Calculated properties

Q: What does DFT (PBEsol) give for a neutral Pd-on-Sb antisite (4-fold site) in Ca2Pd4AgSb3 (P-4m2) (30-atom cell)?
A: The density of states within about 0.4 eV of the Fermi energy is 0.480 states/eV per atom.

Q: What does MACE-MPA-0 (machine-learned potential) give for Sr6Te3S2Se (C2)?
A: The cell volume per atom is 33.4 Å³ per atom.

Q: What does r2SCAN meta-GGA give for the (100) surface of tetragonal Y4SiAs2Se (I-4m2) (14.3 Å film)?
A: The work function Φ is 3.85 eV.

Task: estimate the r2SCAN meta-GGA result for a neutral Zr vacancy in tetragonal Al4Ni5Zr (P4/mmm) (40-atom cell).
Answer: maximum displacement of a host atom from its unrelaxed position 0.062 Å

Task: estimate the HSE06 hybrid DFT result for hexagonal Co5Mo (P-62m).
Answer: calculated band gap 0.00 eV

Task: estimate the rSCAN result for Al4NPAs2 (I-42m) (remark: doubtful).
Answer: hole effective mass (harmonic mean over directions) 0.376 m_e

Task: estimate the r2SCAN+SOC result for the (100) surface of SrAu2Al2 (I4/mmm) (8.6 Å film).
Answer: density of states within about 0.2 eV of the Fermi energy 0.552 states/eV per atom

Q: What does PET-MAD-S 1.6 (machine-learned potential) give for the (0001) surface of rhombohedral Mo5Ti2 (R-3m) (12.7 Å film)?
A: The γ_surf is 3.50 J m⁻².

Q: What does DFT-LDA give for a neutral native Ge interstitial in monoclinic Pt4La3Ge2 (C2/m) (27-atom cell, from the pure elements) (remark: doubtful: it includes the strain energy of another functional's geometry)?
A: The ΔEf is -0.35 eV.

Q: What does r2SCAN+D3(BJ) give for the (100) surface of orthorhombic CuY2Se (Cmcm) (11.6 Å film)?
A: The γ_surf is 1.46 J m⁻².

Q: What does r2SCAN+D4 give for the (10-11) surface of rhombohedral Al3Ag2 (R-3m) (7.6 Å film)?
A: The work function Φ is 4.30 eV.

Q: What does r2SCAN meta-GGA give for monoclinic SnGeSi5C3 (Cm)?
A: The mean bond length at the Si site for 4-fold coordination is 2.188 Å and the mean bond length at the C site for 4-fold coordination is 2.017 Å.

Task: estimate the HSE06 hybrid DFT result for the (100) surface of monoclinic ordered Cs0.5Rb0.5BiS2 (C2) (19.6 Å film).
Answer: ionisation energy 5.24 eV

Task: estimate the r2SCAN meta-GGA result for P on the Se site in rhombohedral AgYOSe (R-3m) (1 in 8) (remark: doubtful: the moment doesn't fit the electron count, so bands are partly filled on this k-mesh).
Answer: total spin magnetic moment of the cell 0.556 μ_B and maximum site-projected spin moment 0.154 μ_B

Q: What does HSE06 hybrid DFT give for the (100) surface of tetragonal InSrN (P4/nmm) (7.7 Å film) (remark: doubtful: the gap is so narrow that the bands may be crossed or inverted)?
A: The calculated band gap is 0.11 eV.

Q: What does DFT-LDA give for Co7Pd2Ni5 (P3m1)?
A: The density of states within about 0.4 eV of the Fermi energy is 1.364 states/eV per atom, the near-EF spin polarization is -47.29 % and the maximum site-projected spin moment is 1.667 μ_B.